Calculated properties

| formula | symmetry | case | theory | cleavage energy [J m-2] |
|---|---|---|---|---|
| BiSBr | P21/m | sheet, 1 layer | rVV10 | 0.28 |